First-principles data

Q: What does rev-vdW-DF2//r2SCAN+rVV10 give for the removal of one surface atom as SiCl4(g) on Si(111) with each top Si singly capped by OH, 7.8 OH per nm² of which are replaced by Cl (1.15 nm² cell) (remark: not checked against measurements; an upper bound; its electronic state is in doubt)?
A: The lowest removal energy found among the sites, with any ligands supplied by the surface is 6.02 eV.